DFT results

β-Si3N4(0001) with 6.0 NH2 and 6.0 NH per nm², N atom (in C4H13N2Si; bonded to 2 C and Si) of the adsorbed product of the step N-SiH2(NEt2)* + NH2 → N-SiH(NH2)(NEt2)* + H (earlier: SiH2(NEt2)2 binds at N-H and loses NEt2 as HNEt2), coverage 0.67 per nm²
functional: r2SCAN on r2SCAN+rVV10 geometries
remark: the product may have lower forms
atoms-in-molecules (AIM) charge on N in the ground state: -1.55 e
Bader charge of N with the core hole (hole charge included): -1.34 e
increase in the adsorbate's Bader electron population with the core hole (an overestimate of the charge transfer): 0.11

a-In–Ga–Zn–O with cation ratio In:Ga:Zn = 1:4:1, O atom (bonded to 2 In, 1 Ga and 1 Zn; 3.29 Å from the defect) at interstitial H (charge -1; as a hydroxyl; nearest metals Ga at 2.4 Å, Ga at 2.5 Å, Ga at 2.6 Å, Ga at 3.0 Å and In at 3.1 Å)
functional: DFT-r2SCAN
remark: such values missed their lab check; a learned potential made the glass; metals trap two of the electrons, and in HSE06 such forms are almost never as stable as charge +1; the sign means little, as η is near 1
¹⁷O quadrupole coupling C_Q (eQV_zz/h): -1.91 MHz
EFG tensor asymmetry: 0.93

the reaction SiI2N(CH3)2* → N(CH3)2* + SiI2* on Si-terminated Mo5Si3(110)
functional: rev-vdW-DF2
remark: this method missed its lab check
activation barrier relative to the adsorbed reactant: 0.51 eV

reaction Ru(acac)3* → Ru(acac)2* + acac* on Ru(10-15) precovered with 5.9 CO per nm², 1.69 nm² cell, acac: acetylacetonate
functional: harmonic transition-state theory on RPBE//rev-vdW-DF2
remark: any barrier to entering the layer is left out; may be too fast, as any rise to the separated fragments isn't counted
log₁₀ of the reaction probability per gas-surface collision at 300 °C, without blocking by the layer: -33.7

cubic Si [Fd-3m], perfect 60° dislocation with an interstitial Be at its core,, Burgers vector 1/2⟨110⟩, line along ⟨110⟩, glide plane (111), core structure: glide set, with a 5/7 ring and its core atoms paired along the line, one defect per 15.4 Å of line
functional: DFT-r2SCAN
d_min(Be–X) in bulk, X = any neighboring atom, charge state +1: 2.29 Å
Löwdin partial charge of Be in the bulk for the +1 charge state: 1.52 e
m_Hirshfeld(Be) in the bulk, q = +1: 0.21 Bohr magnetons

Janus monolayer of SnS-type PbSnS2 with the SnS half above and the PbS half below, diagonal polar distortion, relaxed lattice parameters
functional: r2SCAN+rVV10
remark: not checked against measurements
relative energy (polar phase set to zero): 7.84 meV per 4-atom cell

cubic WN [Pm-3m], Y atom occupying a W lattice site
functional: RPBE on r2SCAN geometries
remark: not checked against measurements
dissolution energy of Y with elemental bulk Y and W as reference states: 1.10 eV

HfZrO4 [P21], interstitial Ag, an ordered alloy
functional: DFT-r2SCAN
silver Bader net charge at a total defect charge of +3: 1.06 e
silver Bader net charge at a total defect charge of +2: 0.81 e
silver Bader net charge at a total defect charge of +1: 0.53 e

hydroxylated m-HfO2(001) slab with 7.6 bridge-bonded OH per nm² of surface, surface Hf atom (bonded to 6 O, and to N of the adsorbate; 1.0 Å below the adsorbate-free surface's top heavy atom) beside reacted ZrCp(NMe2)3 (turned into C11H24N3Zr (with H from the slab, on Hf and O)), adsorbate coverage of 0.95 per nm²
functional: PBEsol ΔSCF on r2SCAN+rVV10 geometries
remark: its lab check passed, but had no case like this; its calibration, in a metal, may not carry over; other products may be lower; less sure for a transition metal in a compound
Hf 4f7/2 BE (vs. E_vac of the adsorbate-free surface, one-point calibration to experiment): 21.12 eV

monoclinic ZrO2 [P21/c], Nb atom occupying a Zr lattice site adjacent to interstitial O, charge 0, spin 1/2, about C1 symmetry, nucleus: Zr with 7 O at 2.06 to 2.30 Å, 3.13 Å from the atom with the most spin
functional: PBEsol on HSE06 geometries
remark: this charge is never the stable one; the isotropic part is numerically unsure by about 3 MHz; the isotropic part lacks core polarization
a_iso(⁹¹Zr): 5.54 MHz

SiH2CH3 on the (111) surface of platinum
functional: optB88-vdW//rev-vdW-DF2
remark: the same calculation in rev-vdW-DF2 missed its lab check
E_form (ref. CH4(g), SiH4(g), H2(g)): -1.17 eV

HfO2:Se in the polar Pca21 orthorhombic phase, 3.12% anion-site substitution, at zero stress, Hf32O62Se2 supercell without domain walls, tensor axes: 1 long axis, 3 along P (P = 0 in fluorite)
functional: DFT (LDA)
remark: not checked against measurements
e33: -1.79 C m⁻²
e31: -0.91 C m⁻²
e32: -1.85 C m⁻²
e15: -0.15 C m⁻²
e24: 0.64 C m⁻²

hydroxylated α-Al2O3(0001), with 15.3 bridging OH per nm², band of the O-H stretch of OH bonded to two Al (the lower in wavenumber of 2 such; 3 modes per cell) at the reacting site before the step Ru(dmbd)(CO)3 → Ru(dmbd)(CO)2* + CO (dmbd = 2,3-dimethylbutadiene), 1.4 nm² cell
functional: rev-vdW-DF2
remark: not checked against measurements
infrared band strength per cell for out-of-plane polarisation: 19 km/mol

cubic Ni3Al [Pm-3m], L12-ordered, fully relaxed [110] tensile test
functional: RPBE
σ_true at 1% tensile strain: 2.08 GPa
σ_true at 2.5% tensile strain: 4.73 GPa
σ_true at 5% tensile strain: 7.75 GPa
σ_true at 6.2% tensile strain: 8.68 GPa
σ_true at 7.5% tensile strain: 9.12 GPa
σ_true at 8.8% tensile strain: 9.02 GPa

cubic RhAl [Pm-3m], randomly distributed Si_Al substitutional defects, 6.1 defects per 100 lattice sites, i.e. 12% of the Al sublattice
functional: LDA on PBEsol geometries
density of states at the Fermi level: 0.49 states/(eV atom)

reaction Al(hfac)(CH3)2* → Al(hfac)(CH3)* + CH3* on Rh(111), hfac: hexafluoroacetylacetonate
functional: rev-vdW-DF2
remark: this method missed its lab check; a bond is so stretched that an adsorbate may be little more than its pieces
activation barrier relative to the adsorbed reactant: 0.14 eV